Calculated properties

crystal, system, functional, DOS near EF (about ±0.2 eV) [states/eV per atom]
D1a Ni4Mo, "(110) face, 12.2 Å film", vdW-DF2, 1.241